DFT results

Calculations on a Ba₃Y₂F₁₂(111) slab [P4/mbm, No. 127] with r²SCAN yield a surface energy per unit area of 0.6 J/m².

With GGA-PBEsol, we obtain for the (104) surface of LaIr2Si2 [I4/mmm] a surface energy per unit area of 1.8 J/m².

Calculations on a BaRhGe₃(103) slab [I4mm, No. 107] with r²SCAN yield a surface energy per unit area of 0.9 J/m².

With r2SCAN+rVV10, we obtain for a Mg₃ZnS₄(230) slab [Pmn2₁, No. 31] a surface energy per unit area of 0.7 J/m².

Calculations on the (02-27) surface of Ba3Lu4O9 [R32] with r2SCAN+rVV10 yield a surface energy per unit area of 1.2 J/m².

With r²SCAN, we obtain for a Ga₁₆Ge₈TeS₇(100) slab [I4̄, No. 82] (remark: may be polar) a surface energy per unit area of 0.7 J/m².

Calculations on a Mg₁₅Al(101̄1) slab [P6̄m2, No. 187] with r²SCAN yield a surface energy per unit area of 0.7 J/m².

With r²SCAN, we obtain for a NaGaSiO₄(112̄0) slab [P6₃, No. 173] (remark: perhaps lowered by a distortion) a surface energy per unit area of 1.2 J/m².

Calculations on a LaNi₂P₂(001) slab [I4/mmm, No. 139] (no spin) with r²SCAN yield a surface energy per unit area of 1.2 J/m².

Calculations on a Sc₃WO₇(001) slab [C222₁, No. 20] with r²SCAN yield a surface energy per unit area of 1.0 J/m².

With LDA, we obtain for the (102) surface of Pd8Sn2As [P4/mmm] a surface energy per unit area of 1.7 J/m².

With r2SCAN+rVV10, we obtain for the (01-13) surface of Sc3As2Se [P-3m1] a surface energy per unit area of 1.0 J/m².

Calculations on a Ba₂Lu(BO₃)₂Cl(001) slab [P2₁/m, No. 11] with r2SCAN+rVV10 yield a surface energy per unit area of 0.5 J/m².

With r²SCAN, we obtain for a Pd₄GaSi(114) slab [Pnma, No. 62] a surface energy per unit area of 1.4 J/m².

With r2SCAN+rVV10, we obtain for a TiB₁₂(110) slab [Fm3̄m, No. 225] a surface energy per unit area of 2.5 J/m².

Calculations on a BaEr₂Se₄(100) slab [Pnma, No. 62] with r2SCAN+rVV10 yield a surface energy per unit area of 0.7 J/m².

With r²SCAN, we obtain for a TaVW(101) slab [I4mm, No. 107] a surface energy per unit area of 3.0 J/m².

Calculations on a Tm₃Mg₂Al(011̄2) slab [P3̄m1, No. 164] with r²SCAN yield a surface energy per unit area of 1.1 J/m².

Calculations on the (104) surface of Hf5Zn3 [P4/mmm] with r²SCAN yield a surface energy per unit area of 1.9 J/m².

With r2SCAN+U, we obtain for a NiGeO₃(101̄4) slab [R3̄, No. 148] a surface energy per unit area of 1.3 J/m².

With r²SCAN, we obtain for a Cu₂HgGeS₄(032) slab [Pc, No. 7] (remark: perhaps lowered by a distortion) a surface energy per unit area of 0.3 J/m².

Calculations on the (411) surface of Ti4TaGe3 [I4/mcm] with r²SCAN yield a surface energy per unit area of 2.0 J/m².

Calculations on a LiNi₄O₅(312̄) slab [C2/m, No. 12] with r²SCAN yield a surface energy per unit area of 0.9 J/m².

Calculations on the (11-1) surface of U2Al [C2/m] with r²SCAN yield a surface energy per unit area of 1.4 J/m².

With r²SCAN, we obtain for a SmRh₃Si₂(101̄1) slab [P6/mmm, No. 191] a surface energy per unit area of 1.9 J/m².

Calculations on the (010) surface of Cu2CdSnTeS3 [Cm] with r2SCAN+rVV10 yield a surface energy per unit area of 0.7 J/m².

Calculations on a Ca₂Au₃As(111) slab [Fmmm, No. 69] with r²SCAN yield a surface energy per unit area of 0.6 J/m².

Calculations on a K₂(N₃)Br(112) slab [P4/mbm, No. 127] with r²SCAN yield a surface energy per unit area of 0.2 J/m².

With r²SCAN, we obtain for an Ag₂₄Sb₇SiS₃₂(100) slab [Cm, No. 8] a surface energy per unit area of 0.2 J/m².

With r²SCAN, we obtain for the (210) surface of BiIrSe [P213] (remark: may be polar) a surface energy per unit area of 1.1 J/m².

With r²SCAN, we obtain for the (111) surface of Mn2Al2Sb [C2/m] a surface energy per unit area of 0.7 J/m².

Calculations on a Hf₃Be₂B₄(110) slab [C2/m, No. 12] with r²SCAN yield a surface energy per unit area of 3.1 J/m².